* [Sc(H3SiO4)(OH)(H2O)4]+ in aqueous media, octahedral, singlet, ligand bound by 1 O, protonated at O ×3; ligand, in any protonation state: silicate: B3LYP-D4/C-PCM with 12 explicit outer waters ⟨r(Sc–O_lig)⟩ 1.953 angstrom, average Sc–O distance to the hydroxo ligands 2.025 angstrom, mean Sc–O(water) bond distance 2.220 angstrom, hydrogen-bond number NHB (donor: solute, acceptor: outer waters) 11, no. of H-bonds accepted from outer H₂O 5